Simulation summary

[rev-vdW-DF2] WNbVSi6 (P2, #3) (remark: doubtful: the k-mesh, or the interpolation on it, may be too coarse): near-Fermi-level density of states (DOS, window half-width ≈ 0.2 eV) = 0.369 states/eV per atom
[PW91] AuSn8Sb (C222, #21): near-Fermi-level density of states (DOS, window half-width ≈ 0.2 eV) = 0.533 states/eV per atom
[PBE] HfTa3C2N2 (P3m1): near-Fermi-level density of states (DOS, window half-width ≈ 0.2 eV) = 0.443 states/eV per atom
[PBEsol] titanium mononitride: near-Fermi-level density of states (DOS, window half-width ≈ 0.2 eV) = 0.403 states/eV per atom, average Fermi velocity = 7.338 10⁵ m/s, arithmetic mean of the Voigt and Reuss shear moduli = 199.2 GPa, Young's modulus E in the Hill approximation = 490.2 GPa, C11 = 645.2 GPa, C12 = 132.3 GPa [experiment: shear modulus 210 GPa (polycrystal, 298 K), Young's modulus 343 GPa, C11 625 GPa (cubic), C12 165 GPa (cubic)]
[SCAN] RuCu2Al (P4/mmm): near-Fermi-level density of states (DOS, window half-width ≈ 0.2 eV) = 0.637 states/eV per atom, average Fermi velocity = 3.398 10⁵ m/s
[LDA] In (Im-3m): near-Fermi-level density of states (DOS, window half-width ≈ 0.2 eV) = 0.452 states/eV per atom, average Fermi velocity = 15.22 10⁵ m/s
[LAK] ordered Co2Ge0.5Sn0.5 (P-6m2, #187), at 7.5 gigapascals: near-Fermi-level density of states (DOS, window half-width ≈ 0.2 eV) = 0.919 states/eV per atom
[rVV10] PtNi4 (R-3m, #166), biaxial ε_∥ = -2%, (0001) plane: near-Fermi-level density of states (DOS, window half-width ≈ 0.2 eV) = 1.591 states/eV per atom, spin polarization near the Fermi level = -76.35 %, maximum site-projected spin moment = 0.726 Bohr magnetons
[PBE] Sc3CoC4 (Immm, #71), biaxial ε_∥ = +1%, (001) plane: near-Fermi-level density of states (DOS, window half-width ≈ 0.2 eV) = 0.395 states/eV per atom, strain energy = 2.607 meV atom⁻¹, mean in-plane normal stress in the tension-positive convention = 3.865 GPa
[LDA] AsRuO3 (R3m, #160), biaxial ε_∥ = +0.8%, (0001) plane: near-Fermi-level density of states (DOS, window half-width ≈ 0.2 eV) = 0.603 states/eV per atom, strain energy = 0.985 meV atom⁻¹, mean in-plane normal stress in the tension-positive convention = 1.673 GPa
[AM05] niobium metal: near-Fermi-level density of states (DOS, window half-width ≈ 0.2 eV) = 1.468 states/eV per atom, average Fermi velocity = 5.784 10⁵ m/s
[r2SCAN] ordered Sn0.5Ge0.5 (Fmmm, #69), strained +3.6% in shear between [100] and [010]: near-Fermi-level density of states (DOS, window half-width ≈ 0.2 eV) = 0.351 states/eV per atom, average Fermi velocity = 9.335 10⁵ m/s, strain energy = 2.592 meV atom⁻¹, shear stress τ = 1.124 GPa
[PBE] KNaCo4Se4 (C2/m, #12), biaxial ε_∥ = +0.75%, (001) plane: near-Fermi-level density of states (DOS, window half-width ≈ 0.2 eV) = 0.791 states/eV per atom, spin polarization near the Fermi level = 29.72 %, maximum site-projected spin moment = 0.976 Bohr magnetons, strain energy = 0.456 meV atom⁻¹, mean in-plane normal stress in the tension-positive convention = 0.600 GPa
[LDA+SOC] B1 indium(III) nitride, biaxial ε_∥ = +0.8%, (001) plane (remark: doubtful): near-Fermi-level density of states (DOS, window half-width ≈ 0.2 eV) = 0.014 states/eV per atom
[PBE+D3(BJ)] 1T-platinum diselenide (P-3m1, #164), biaxial ε_∥ = +1%, (0001) plane: near-Fermi-level density of states (DOS, window half-width ≈ 0.2 eV) = 0.246 states/eV per atom, strain energy = 2.363 meV atom⁻¹, mean in-plane normal stress in the tension-positive convention = 1.909 GPa
[PBEsol] A15 Nb3Pt (Pm-3n), +1.5% biaxial strain in the (111) plane: near-Fermi-level density of states (DOS, window half-width ≈ 0.2 eV) = 1.218 states/eV per atom, strain energy = 6.595 meV atom⁻¹, mean in-plane normal stress in the tension-positive convention = 4.226 GPa
[LDA] W2MoCrN4 (P-3m1, #164) (remark: doubtful: the average over energy may be far from the value at the Fermi level itself, and can even change the other way): near-Fermi-level density of states (DOS, window half-width ≈ 0.2 eV) = 0.480 states/eV per atom
[PBEsol] Cs2CuBiI6 (P4/mmm) (remark: doubtful): near-Fermi-level density of states (DOS, window half-width ≈ 0.2 eV) = 0.202 states/eV per atom
[PBEsol] PdInSi (I4mm, #107): near-Fermi-level density of states (DOS, window half-width ≈ 0.2 eV) = 0.414 states/eV per atom
[PBE] AsSb3 (Cm), +1% biaxial strain in the (100) plane (remark: doubtful): near-Fermi-level density of states (DOS, window half-width ≈ 0.2 eV) = 0.062 states/eV per atom
[LDA] Ta2WRu (P4/mmm, #123): near-Fermi-level density of states (DOS, window half-width ≈ 0.2 eV) = 0.442 states/eV per atom
[PBE] gallium (Fm-3m, #225): near-Fermi-level density of states (DOS, window half-width ≈ 0.2 eV) = 0.387 states/eV per atom, average Fermi velocity = 15.89 10⁵ m/s
[r2SCAN] LuAu2In (Fm-3m, #225), biaxial ε_∥ = -1.5%, (001) plane: near-Fermi-level density of states (DOS, window half-width ≈ 0.2 eV) = 0.375 states/eV per atom, average Fermi velocity = 9.271 10⁵ m/s, strain energy = 1.279 meV atom⁻¹, mean in-plane normal stress in the tension-positive convention = -0.745 GPa
[rev-vdW-DF2] Ge3S2Se4 (P-3m1, #164): near-Fermi-level density of states (DOS, window half-width ≈ 0.2 eV) = 0.243 states/eV per atom
[PBEsol] HfMoN2 (P-3m1, #164) (remark: doubtful): near-Fermi-level density of states (DOS, window half-width ≈ 0.2 eV) = 0.259 states/eV per atom
[SCAN] RhAuPb4 (I422, #97): near-Fermi-level density of states (DOS, window half-width ≈ 0.2 eV) = 0.528 states/eV per atom
[r2SCAN] C15 ZrV2 (Fd-3m): near-Fermi-level density of states (DOS, window half-width ≈ 0.2 eV) = 2.079 states/eV per atom
[optB88-vdW] PtNiGeSi (P21/m, #11), lattice fixed to that of PtPdGeSi: near-Fermi-level density of states (DOS, window half-width ≈ 0.2 eV) = 0.381 states/eV per atom
[RPBE] TaNbN (P3m1, #156), [0001] axis strained uniaxially by +0.5%: near-Fermi-level density of states (DOS, window half-width ≈ 0.2 eV) = 0.384 states/eV per atom, average Fermi velocity = 6.372 10⁵ m/s
[LDA] AgAl (R-3m, #166): near-Fermi-level density of states (DOS, window half-width ≈ 0.2 eV) = 0.331 states/eV per atom, average Fermi velocity = 9.200 10⁵ m/s, arithmetic mean of the Voigt and Reuss shear moduli = 33.00 GPa, Young's modulus E in the Hill approximation = 90.60 GPa, C11 = 155.6 GPa, C12 = 108.7 GPa
[revPBE] titanium ditelluride, free-standing 2D crystal: near-Fermi-level density of states (DOS, window half-width ≈ 0.2 eV) = 0.468 states/eV per atom
[PW91] Fe2PtPd (I4/mmm, #139): near-Fermi-level density of states (DOS, window half-width ≈ 0.2 eV) = 0.669 states/eV per atom, average Fermi velocity = 4.209 10⁵ m/s, spin polarization near the Fermi level = -49.18 %, maximum site-projected spin moment = 2.991 Bohr magnetons